First-principles data

1. Sr3Ge2B6O16 in P-1: HSE06 calculated band gap 6.62 eV
2. Y2Ni5B4 in C2/m: r2SCAN calculated band gap 0.00 eV
3. Nd3Ni4Si4 in Immm: r2SCAN (remark: 4f levels left out) calculated band gap 0.00 eV
4. Sr3Sn2O7 in Cmcm: DD-r2SCANH with spin-orbit coupling calculated band gap 5.42 eV
5. stannite Cu2ZnSiTe4 in I-42m: an optimally tuned hybrid with spin-orbit coupling calculated band gap 0.94 eV [measured: band gap 1.47 eV (tetragonal)]
6. thallium(III) sulfide (Tl2S3) in C2/c: HSE06 calculated band gap 1.36 eV
7. Mg2Ga2S5 in P-3m1: HSE06 calculated band gap 2.37 eV
8. Cu2B2TeS3 in C2: HSE06 calculated band gap 2.10 eV
9. Mg2ZnTe3 in Cc: r2SCANh calculated band gap 3.11 eV
10. DyAgTe2 in P-421m: HSE06 (remark: 4f levels left out) calculated band gap 1.42 eV
11. Ca2In2O5 in Ima2: HSE06 calculated band gap 2.38 eV
12. SrRh3Zn2 in P6/mmm: r2SCAN calculated band gap 0.00 eV